Computed values

1. otherwise hydrogen-terminated Si(110) surface, reaction C2H2(g) → C2H2* (addition to dangling bonds; one C atom bonds to each site) at two top atoms that face each other across a trough (bare Si and bare Si), periodic surface cell, 1.25 nm²: r²SCAN+rVV10 C-Si distance at the transition state (a bond that the reaction forms, shorter of two) 2.71 Å, C-Si distance at the transition state (a bond that the reaction forms, longer of two) 5.04 Å, lower bound on the transition state's imaginary frequency 184 cm-1